Computed values

GGA-PBEsol predicts that a 6-atom Mo cluster on bare TiN(111), ending in Ti (lowest form found, unreacted with the surface) (remark: the same calculation in r2SCAN+rVV10 missed its lab check; includes a change of the slab's own moment; a larger cell may hold a lower, longer shape; the program warned about an electronic state; the slab's magnetism may be an artefact) has a −E_form per atom of the adsorbed cluster, relative to isolated adatoms (positive = stable) of 1.09 eV and an energy to remove one atom from the cluster as an isolated adatom of 1.31 eV.
transition-state theory on rev-vdW-DF2//r2SCAN+rVV10 gives bis(ethylcyclopentadienyl)ruthenium adsorbed on a full inhibitor layer of hexamethyldisilazane (bound by SiMe3(NHSiMe3) + H* → SiC3H9* + SiC3H11N; 2.8 per nm²), less one molecule per cell, on amorphous SiO2 with 4.1 OH/nm² (1.45 nm² cell, gas at 10 Pa) (remark: not checked against measurements; one patch of a glass that a learned potential made; the slab has a lower form; with estimated vibrations) a log10(θ) at adsorption-desorption equilibrium for the intact molecule, 250 °C, reactions ignored of -8.8.
r2SCAN+rVV10//rev-vdW-DF2 predicts that the (100) facet of AlRu (space group No. 221) (outer planes as cut: Al/Ru/Al/Ru at depths of 0.0/1.5/3.0/4.5 Å) (remark: not checked against measurements) has a vacuum work function of 3.23 eV.
HSE06 on r2SCAN geometries predicts that an O atom (bonded to 1 In, 1 Ga and 2 Zn at 1.91 to 2.26 Å) in amorphous InGaZnO4 (defect-free, quenched sample 2) (remark: such values missed their lab check; a learned potential made the glass) has an oxygen-17 quadrupolar coupling C_Q of -2.49 MHz.